PET-MAD-S 1.6 (machine-learned potential) run on KHBr2 (I4/mcm, No. 140) finished: cell volume per atom = 28 Å3/atom
DFT-r2SCAN run on Mg2Zn3S5 (Imm2), neutral Zn vacancy (site 2 of 2), 30-atom cell, from the pure elements finished: defect formation enthalpy ΔHf = 4.9 eV
DFT-HSE06 run on Ti2AlN (R3m), Nb substituting for Ti (site 2 of 2), 1 in 14 finished: N(E) within ~0.4 eV of EF = 0.315 states/eV per atom
DFT-PBEsol run on Pd4Te (P-421c), (110) surface, 3.8 Å film finished: N(E) within ~0.2 eV of EF = 1.212 states/eV per atom
DFT (LDA) run on BiSnNi(11-20) slab (R-3m, No. 166), thickness t = 8.5 Å (remark: doubtful) finished: N(E) within ~0.2 eV of EF = 0.503 states/eV per atom
PET-OMAD-S (machine-learned potential) run on Ga2PtCa (Cmcm, No. 63) (remark: without LO-TO splitting) finished: top zone-centre optical mode = 229 cm⁻¹
MVS run on Rh4HfLa2Ge3 (P-4m2, No. 115) finished: N(E) within ~0.4 eV of EF = 0.552 states/eV per atom
vdW-DF2 run on Al2GaScO6(10-10) slab (P-3m1, No. 164), thickness t = 10.9 Å (remark: doubtful: it includes the strain energy of another functional's geometry) finished: γ_surf = 1.3 J m⁻²